DFT results

ordered NiAs₀.₅Sb₀.₅ (space group P-6m2, hexagonal) was studied in r²SCAN, where its DOS within ~0.4 eV of E_F equals 0.527 states/eV per atom.